Computed values

With r2SCAN, we obtain for hexagonal titanium manganese gallium carbide TiMnGaC [P6$_3$mc] a DOS near E$_F$ (about ±0.2 eV) of 0.602 states/eV per atom, a spin polarisation near the Fermi level of 27.40 % and a max. atomic spin moment m$_s$ of 2.359 μ_B.

Calculations on triclinic Ca$_4$LaSTe$_7$Y$_3$ [P1] (closely spaced impurity pair) with rev-vdW-DF2 (remark: doubtful: it includes the strain energy of another functional's geometry) yield a pair binding energy (negative = bound) of -0.126 eV.

With PBEsol, we obtain for Zr4CoNiPt2 [Pm] a DOS near E$_F$ (about ±0.4 eV) of 0.784 states/eV per atom, a G$_{Hill}$ of 42.40 GPa, a Hill Young's modulus E$_H$ of 117.2 GPa, a max. Γ phonon freq. (computed cell) of 215.0 cm^-1, a mixing enthalpy with respect to Pmc21 Zr$_2$CoPt and Pmc21 Zr$_2$NiPt of -4.501 meV atom⁻¹ and a Poisson's ratio from the Hill-averaged bulk and shear moduli of 0.382.

With r2SCAN, we obtain for the point defect Ge$_{In}$ in monoclinic ordered Sc$_{0.5}$In$_{0.5}$N [C2/c] (on 1 of 8 sublattice sites) a unit-cell edge length a of 11.19 Å, a length of lattice vector b of 6.470 Å, a c-axis lattice parameter of 5.592 Å, an average distance from the dopant site to its 6 nearest neighbors of 2.269 Å and a relative variation of the volume per atom of -0.549 %.

Calculations on the point defect C$_{Si}^{0}$ in tetragonal C$_2$SiTa [P-4m2] (32-atom supercell, elemental reference states) with PBEsol yield an E$_{form}$ of 4.31 eV.

Calculations on tetragonal ruthenium monoboride(110) surface [I4$_1$md] (7.0 Å thick layer) with r2SCAN yield a specific surface energy of 2.83 J m⁻².

With SCAN+rVV10, we obtain for WTeO6 [R-3] an onset energy of strong light absorption (abs. coeff. 10/μm) of 3.185 eV, a reflectance R at λ = 589 nm of 19.45 %, a refractive index at 589 nm of 2.578, an extinction coefficient κ (λ = 589 nm) of 0.000, a refractive index at 193 nm of 1.270 and an extinction coefficient κ (λ = 193 nm) of 1.228.

With MVS, we obtain for the (001) surface of Ta4SiSe8 [F-43m] (15.5 Å film) a DOS near E$_F$ (about ±0.2 eV) of 0.261 states/eV per atom.

Calculations on cubic magnesium vanadium oxide Mg$_3$VO$_4$ [Pm-3m] with HSE06 yield a calculated width of the largest electronic gap close to E$_F$ of 2.871 eV, a calculated E$_{LUMO}$ − E$_{HOMO}$ of 2.871 eV and a max. atomic spin moment m$_s$ of 2.606 μ_B.

Calculations on rhombohedral titanium rhodium nickel antimonide Ti$_2$RhNiSb$_2$ [R3m] with TM yield a DOS near E$_F$ (about ±0.4 eV) of 0.849 states/eV per atom.

With mBEEF, we obtain for rhombohedral BFO a max. atomic spin moment m$_s$ of 3.977 μ_B. As measured, it has an ordered moment of 3.75 μB (R3c, for Fe).

Calculations on half-Heusler RhSbTi(110) surface (4.3 Å thick layer) with PBEsol yield an ionization potential (IP) of 4.32 eV.